DFT results

alpha-quartz germanium(IV) oxide (P3₁21), V_O-F_O associate, charge 0, spin 1/2, about C1 symmetry, nucleus: Ge with 3 O at 1.78 to 1.79 Å, with the most spin by HSE06 (remark: this charge is never the stable one) => germanium-73 quadrupole coupling constant (QCC) 26.6 MHz, asymmetry parameter of the electric-field-gradient (EFG) tensor 0.45, Voronoi atomic spin population ρ 0.314 electrons, Ns↑ − Ns↓ in the atom's PAW sphere 0.150 electrons, integrated p spin density inside the atomic PAW sphere 0.099 electrons, integrated d spin density inside the atomic PAW sphere 0.002 electrons